Computed values

Crystal & Space group & Case & Functional & Remark & Result \\
\hline
tetragonal Al$_{3}$Nb & No. 139 & Na atom occupying a Nb lattice site (Na$_{\mathrm{Nb}}$) & RPBE on r²SCAN geometries & not checked against measurements & solution energy (against bulk Na and bulk Nb) 3.13 eV \\
TiSi2 & Cmcm & Sc on Si's site, the lowest of the inequivalent sites, rich limits set by the pure elements or spontaneous vacancies, ignoring other compounds & optB86b-vdW on r²SCAN geometries & not checked against measurements & solution energy (Ti-rich, Sc from bulk Sc) -0.28 eV; solution energy (Si-rich, Sc from bulk Sc) 0.57 eV \\
amorphous GeSe2 & - & one NH3 molecule, at one cell's lowest site, centred 1.65 Å from the nearest atom of the undisturbed glass, closest contact N to Ge 2.00 Å & PBE0-D3(BJ) on r²SCAN+rVV10 geometries & not checked against measurements; a learned potential made the glass; bonds of the glass change & solution energy (from the free gas, negative if bound) -0.72 eV \\
an extra Co atom in amorphous SiOₓ with x = 1.5 & - & charge -1, Fermi level at mid-gap, mean over cells' lowest sites & DD-PBE0 on r²SCAN geometries & not checked against measurements; the glass is a bond-switching model; an electronic state is unsure & solution energy (against a free Co atom) 1.07 eV \\
single interstitial Ir atom in a-Zn$_{2}$SiO$_{4}$ & - & charge state +1, E$_{F}$ at midgap, averaged over the lowest-energy site of each cell & r²SCAN & not checked against measurements; a learned potential made the glass & solution energy (against bulk Ir) 2.18 eV; solution energy (against a free Ir atom) -4.93 eV \\
cubic Al$_{2}$Au & No. 225 & In atom occupying an Al lattice site (In$_{\mathrm{Al}}$) & RPBE on r²SCAN geometries & not checked against measurements & solution energy (against bulk In and bulk Al) 0.70 eV \\
TiAl3 & I4/mmm & K on Al's site, the lowest of the inequivalent sites & r²SCAN & not checked against measurements & solution energy (against bulk K and bulk Al) 4.97 eV \\
cubic AlMo$_{3}$ & No. 223 & Si atom occupying a Mo lattice site (Si$_{\mathrm{Mo}}$), chemical potentials bounded by the elemental phases or spontaneous vacancy formation, competing compounds not considered & PBEsol on r²SCAN geometries & not checked against measurements & solution energy (Mo-rich, Si from bulk Si) 0.88 eV; solution energy (Al-rich, Si from bulk Si) 0.56 eV \\
NiSi2 & Fm-3m & interstitial Cr & RPBE on r²SCAN geometries & not checked against measurements & solution energy (against bulk Cr) -0.01 eV \\
tetragonal N$_{5}$Ta$_{4}$ & No. 87 & O trapped at a vacancy of Ta, V_Ta-trapped O, 3 Ta/1 N coordination, host N relaxed away from lattice sites, V_Ta formation counted, O delivered by H$_{2}$O with H$_{2}$ evolved, pure Ta reference & r²SCAN+rVV10 on rescaled r²SCAN geometries & not checked against measurements & solution energy (without zero-point energy) 4.45 eV; solution energy (with zero-point energy from r2SCAN) 4.22 eV \\
Ta2AlC & P63/mmc & F trapped at a vacancy of Al, F next to 2 Al and 2 Ta, including the vacancy's formation, F taken from HF with release of H2, removed Al referred to the pure element & r²SCAN & not checked against measurements & solution energy (without zero-point energy) 2.17 eV; solution energy (with zero-point energy) 2.11 eV \\
orthorhombic RhSi & No. 62 & interstitial Li (Li$_{\mathrm{i}}$) & RPBE on r²SCAN geometries & not checked against measurements & solution energy (against bulk Li) 0.96 eV \\
hexagonal Si$_{2}$V & No. 180 & S trapped at a vacancy of Si, S coordinated by 5 V and 7 Si, vacancy formation energy included, S referenced to S$_{2}$ gas and removed Si to elemental Si & RPBE on rescaled r²SCAN geometries & not checked against measurements & solution energy (without zero-point energy) 0.51 eV; solution energy (with zero-point energy from r2SCAN) 0.54 eV \\
trigonal Al$_{3}$Ni$_{2}$ & No. 164 & He trapped at a vacancy of Al, He–vacancy complex on the most favourable inequivalent Al site, first shell 5 Ni and 3 Al, with vacancy formation, He drawn from the gas phase, Al reservoir the pure element & r²SCAN+rVV10 on rescaled r²SCAN geometries & not checked against measurements; a lower form may have been missed & solution energy (without zero-point energy) 4.86 eV; solution energy (with zero-point energy from r2SCAN) 4.92 eV \\
extra Au atom in FSG dielectric (SiOF) (7% F) & - & charge state +2, E$_{F}$ at midgap, averaged over the lowest-energy site of each cell & r²SCAN+rVV10 on r²SCAN geometries & not checked against measurements; the glass is a bond-switching model & solution energy (against bulk Au) 7.17 eV; solution energy (against a free Au atom) 3.35 eV \\
cubic NW & No. 221 & Ge atom occupying a W lattice site (Ge$_{\mathrm{W}}$) & r²SCAN & not checked against measurements & solution energy (against bulk Ge and bulk W) 4.13 eV \\
single interstitial Ir atom in a-LaAlO$_{3}$ & - & charge state -1, E$_{F}$ at midgap, averaged over the lowest-energy site of each cell & PBEsol on r²SCAN geometries & not checked against measurements; a learned potential made the glass & solution energy (against bulk Ir) 3.57 eV; solution energy (against a free Ir atom) -4.81 eV \\
WC & P-6m2 & Ge on C's site, rich limits set by the pure elements or spontaneous vacancies, ignoring other compounds & RPBE on r²SCAN geometries & not checked against measurements & solution energy (W-rich, Ge from bulk Ge) 4.31 eV; solution energy (C-rich, Ge from bulk Ge) 4.72 eV \\
single interstitial Ti atom in a-SiO$_{2}$ & - & charge state +2, E$_{F}$ at midgap, averaged over the lowest-energy site of each cell & HSE06 on r²SCAN geometries & not checked against measurements; a learned potential made the glass & solution energy (against a free Ti atom) -3.57 eV \\
cubic RuTi & No. 221 & Na atom occupying a Ru lattice site (Na$_{\mathrm{Ru}}$), chemical potentials bounded by the elemental phases or spontaneous vacancy formation, competing compounds not considered & r²SCAN & not checked against measurements & solution energy (Ru-rich, Na from bulk Na) 4.28 eV; solution energy (Ti-rich, Na from bulk Na) 2.58 eV \\
hexagonal Ti & No. 194 & Ni at a substitutional site (Ni$_{\mathrm{Ti}}$) & optB86b-vdW on r²SCAN geometries & not checked against measurements & solution energy (against bulk Ni) -0.14 eV \\
RhAl & Pm-3m & Cd on Rh's site, rich limits set by the pure elements or spontaneous vacancies, ignoring other compounds & RPBE on r²SCAN geometries & not checked against measurements; may not be converged with the cell's size & solution energy (Rh-rich, Cd from bulk Cd) 3.50 eV; solution energy (Al-rich, Cd from bulk Cd) 1.92 eV \\
MgAl$_{2}$O$_{4}$ (amorphous) & - & one Ar atom, most favorable site in one cell, center to nearest glass atom 2.45 Å before insertion, shortest contact after insertion 2.56 Å for Ar–Al & r²SCAN on r²SCAN+rVV10 geometries & not checked against measurements; a learned potential made the glass & solution energy (from the free gas, negative if bound) 2.09 eV \\
Al3Sc & Pm-3m & Sb on Sc's site, rich limits set by the pure elements or spontaneous vacancies, ignoring other compounds & optB86b-vdW on r²SCAN geometries & not checked against measurements & solution energy (Al-rich, Sb from bulk Sb) 2.22 eV; solution energy (Sc-rich, Sb from bulk Sb) 4.14 eV \\